Within rev-vdW-DF2//r²SCAN+rVV10, the reaction Al(CF3COO)* + 2 F* → Al vacancy + AlF2(CF3COO)(g) at a top Al atom (originally bonded to 6 F) on alpha-AlF3 (01-12), 6-fold coordinated site (1.92 nm² supercell) (remark: not checked against measurements) is found to have an energy required for desorption of the etch product of 5.57 eV.
Within RPBE//r²SCAN+rVV10, the reaction Zr(C2H5)4* → Zr vacancy + Zr(C2H5)4(g) at a top Zr atom (originally bonded to 6 F; already out on the surface, 6.4 Å from its lattice site) on fluorinated monoclinic ZrO2(-111), with 18.0 F per nm² (in a rebuilt form of the surface, 1.33 nm² cell) (remark: not checked against measurements; includes a rearrangement of the surface; the surface has many rebuilt forms, and lower ones may exist; the surface is metastable, as it has a lower form) is found to have an energy required for desorption of the etch product of -0.19 eV.